First-principles data

NiAg₂Cu₅ (space group Pmmm), neutral C at an interstitial site (Cᵢ), vs. pure elements, 32 atoms/cell; r²SCAN+rVV10; defect formation energy 1.22 eV
ramsdellite TiO₂, Zn at the Ti position (ZnTi), substitution level 1/8; DD-RSH-CAM; calculated max. energy gap near E_F 3.165 eV; calculated E_LUMO − E_HOMO 3.165 eV; total spin magnetic moment of the cell 2 μB; maximum local spin moment 0.753 μB [measured: undoped TiO2 (phase not stated): band gap 3.2 eV]
GaN, Au at the Ga position (AuGa), 25% Au substitution; DFT-PBEsol; total spin magnetic moment of the cell 0.100 μB; maximum local spin moment 0.049 μB
Zr₂VNi₃ (space group R3̄m); DFT-PBEsol; density of states N(E) averaged over approximately E_F ± 0.4 eV 1.225 states/eV per atom
ordered Mg₀.₄Zn₀.₆Se₀.₈Te₀.₂(112̄0) (space group R3m), 6.2 Å thick; hybrid DFT (HSE06); calculated energy gap 3.05 eV
KCaBiI₆(112̄0) (space group P312), 15.8 Å thick; r²SCAN+D3(BJ)+SOC (remark: doubtful: it includes the strain energy of another functional's geometry); surface energy σ 0.24 J/m2
NaSr₄Ta₃O₁₂ (space group Im3̄m); DFT-PBEsol; V/N 13.3 Å³/atom
RbKOsO₂F₄ (space group Cm); rSCAN (remark: doubtful: it includes the strain energy of another functional's geometry); mixing energy relative to K₂OsO₂F₄ and Rb₂OsO₂F₄ in the C2/m structure 4.183 meV per atom